According to r2SCAN+rVV10, C15 ZrFe2 in Fd-3m has a lattice parameter a of 7.075 Å. In the lab, it shows a = 7.074 Å (C15 Laves, polycrystal, X-ray diffraction).